Ti3Se (space group P1, No. 1), sulfur dopant on a selenium site (S_Se), 1 in 8 by DFT (r2SCAN) -> substitutional energy -0.8 eV
BaAsF (space group Cmcm, No. 63) by r²SCAN+D3(BJ) (remark: doubtful: it includes the strain energy of another functional's geometry) -> formation energy -2.6 eV atom⁻¹